First-principles data

Task: estimate the r2SCAN-D4/SMD//B3LYP-D4 result for the aqueous cleavage of the Si-O bond of Si(OSiH3)2(NH2)-OSiH3 (a cluster model of silicon oxynitride) by H3PO4 (3 further explicit waters, etchant at 1 mol/L, an alternative to the lowest path found, associative path) (remark: this method missed its lab check).
Answer: Gibbs free energy barrier at 25 °C (largest rise from the reactants or any preceding minimum) 56.6 kJ/mol